First-principles data

Ba₂ZrTiO₆ [P4/mmm], +1.5% [110] uniaxial strain | rigid-ion Morse (force field) | average volume per atom 14.0 Å^3/atom